Simulation summary

Calculations on a vacuum-separated Hf0.5Zr0.5O2 (011) slab containing 8 cation planes and constructed from the antipolar orthorhombic structure (space group Pbca) (indexed with a = 10.0 Å, b = 5.2 Å, c = 5.1 Å, alternating Hf/Zr layers, no adsorbates) with one-shot HSE06 on r²SCAN+rVV10 orbitals and geometries (remark: not checked against measurements; the k-mesh can miss a band edge) yield an ionization potential (IP) at the face with the higher vacuum level of 7.40 eV, an ionisation energy I measured to the lower of the slab's two vacuum levels of 7.34 eV, an electron affinity (E_vac − EC), higher-E_vac face of 1.93 eV, an EA (lower-vacuum-level face) of 1.88 eV and a theoretical band gap Eg (counting any surface states) of 5.47 eV.